Mo$_{65}$Ni$_{35}$ amorphous alloy
functional: r2SCAN
remark: a learned potential made the glass
Kubo-Greenwood resistivity at 300 K: 113 μΩ·cm

Cu$_{70}$Zr$_{18}$Si$_{12}$ amorphous alloy
functional: r2SCAN
remark: a learned potential made the glass
Kubo-Greenwood resistivity at 300 K: 162 μΩ·cm

W$_{76}$Al$_{18}$Nb$_{6}$ amorphous alloy
functional: r2SCAN
remark: a learned potential made the glass; some cells are partly ordered
Kubo-Greenwood resistivity at 300 K: 164 μΩ·cm

W$_{68}$Ta$_{21}$Si$_{11}$ amorphous alloy
functional: r2SCAN
remark: a learned potential made the glass
Kubo-Greenwood resistivity at 300 K: 159 μΩ·cm

Cu$_{56}$Y$_{21}$Si$_{15}$Al$_{8}$ amorphous alloy
functional: r2SCAN
remark: a learned potential made the glass
Kubo-Greenwood resistivity at 300 K: 182 μΩ·cm

W$_{75}$Al$_{18}$Ta$_{7}$ amorphous alloy
functional: r2SCAN
remark: a learned potential made the glass; some cells are partly ordered
Kubo-Greenwood resistivity at 300 K: 168 μΩ·cm

Ni$_{42}$W$_{35}$B$_{15}$P$_{8}$ amorphous alloy
functional: r2SCAN
remark: a learned potential made the glass
Kubo-Greenwood resistivity at 300 K: 175 μΩ·cm

Ni$_{66}$Si$_{27}$P$_{7}$ amorphous alloy
functional: r2SCAN
remark: a learned potential made the glass; some cells are partly ordered
Kubo-Greenwood resistivity at 300 K: 158 μΩ·cm

W$_{45}$Al$_{25}$Hf$_{15}$Si$_{15}$ amorphous alloy
functional: r2SCAN
remark: a learned potential made the glass; some cells are partly ordered
Kubo-Greenwood resistivity at 300 K: 203 μΩ·cm

Mo$_{56}$Ni$_{32}$Nb$_{12}$ amorphous alloy
functional: r2SCAN
remark: a learned potential made the glass
Kubo-Greenwood resistivity at 300 K: 115 μΩ·cm

amorphous Ni61Si39
functional: r2SCAN
remark: a learned potential made the glass
Kubo-Greenwood resistivity at 300 K: 185 μΩ·cm

amorphous Zr67Ni26Al7
functional: r2SCAN
remark: a learned potential made the glass
Kubo-Greenwood resistivity at 300 K: 169 μΩ·cm

amorphous Ta76Mo19Ni5
functional: r2SCAN
remark: a learned potential made the glass; some cells are partly ordered
Kubo-Greenwood resistivity at 300 K: 144 μΩ·cm

Ni$_{50}$W$_{24}$Ir$_{14}$B$_{12}$ amorphous alloy
functional: r2SCAN
remark: a learned potential made the glass
Kubo-Greenwood resistivity at 300 K: 147 μΩ·cm

Mo$_{59}$Nb$_{25}$Ti$_{16}$ amorphous alloy
functional: r2SCAN
remark: a learned potential made the glass; some cells are partly ordered
Kubo-Greenwood resistivity at 300 K: 112 μΩ·cm

Cu$_{57}$Ta$_{37}$Zr$_{6}$ amorphous alloy
functional: r2SCAN
remark: a learned potential made the glass; the alloy has partly unmixed
Kubo-Greenwood resistivity at 300 K: 152 μΩ·cm

Ni$_{50}$W$_{33}$B$_{17}$ amorphous alloy
functional: r2SCAN
remark: a learned potential made the glass
Kubo-Greenwood resistivity at 300 K: 155 μΩ·cm

W$_{50}$Nb$_{32}$Ni$_{18}$ amorphous alloy
functional: r2SCAN
remark: a learned potential made the glass; some cells are partly ordered
Kubo-Greenwood resistivity at 300 K: 131 μΩ·cm

a-N$_{40}$Ta$_{10}$Zr$_{50}$
functional: r2SCAN
remark: a learned potential made the glass; some cells are partly ordered
Kubo-Greenwood resistivity at 300 K: 291 μΩ·cm

Mo$_{51}$W$_{49}$ amorphous alloy
functional: r2SCAN
remark: a learned potential made the glass; some cells are partly ordered
Kubo-Greenwood resistivity at 300 K: 115 μΩ·cm

Al$_{90}$La$_{10}$ amorphous alloy
functional: r2SCAN
remark: a learned potential made the glass
Kubo-Greenwood resistivity at 300 K: 62.4 μΩ·cm

a-B$_{40}$Mo$_{37}$W$_{13}$N$_{10}$
functional: r2SCAN
remark: a learned potential made the glass
Kubo-Greenwood resistivity at 300 K: 172 μΩ·cm

a-Mo$_{58}$N$_{33}$Ti$_{9}$
functional: r2SCAN
remark: a learned potential made the glass; some cells are partly ordered
Kubo-Greenwood resistivity at 300 K: 188 μΩ·cm

Cu$_{58}$Zr$_{42}$ amorphous alloy
functional: r2SCAN
remark: a learned potential made the glass
Kubo-Greenwood resistivity at 300 K: 179 μΩ·cm

Cu$_{66}$Ni$_{19}$P$_{15}$ amorphous alloy
functional: r2SCAN
remark: a learned potential made the glass
Kubo-Greenwood resistivity at 300 K: 125 μΩ·cm

Ti$_{56}$Ta$_{18}$Si$_{14}$Zr$_{12}$ amorphous alloy
functional: r2SCAN
remark: a learned potential made the glass; some cells are partly ordered
Kubo-Greenwood resistivity at 300 K: 177 μΩ·cm

Ni$_{57}$Zn$_{43}$ amorphous alloy
functional: r2SCAN
remark: a learned potential made the glass; some cells are partly ordered
Kubo-Greenwood resistivity at 300 K: 76.0 μΩ·cm

Zr$_{55}$Al$_{27}$Ni$_{18}$ amorphous alloy
functional: r2SCAN
remark: a learned potential made the glass
Kubo-Greenwood resistivity at 300 K: 188 μΩ·cm

amorphous W58Ni28Si14
functional: r2SCAN
remark: a learned potential made the glass
Kubo-Greenwood resistivity at 300 K: 166 μΩ·cm

W$_{60}$Zr$_{40}$ amorphous alloy
functional: r2SCAN
remark: a learned potential made the glass
Kubo-Greenwood resistivity at 300 K: 152 μΩ·cm

amorphous Ni66W34
functional: r2SCAN
remark: a learned potential made the glass; some cells are partly ordered
Kubo-Greenwood resistivity at 300 K: 134 μΩ·cm

amorphous Ni55Mo45
functional: r2SCAN
remark: a learned potential made the glass
Kubo-Greenwood resistivity at 300 K: 119 μΩ·cm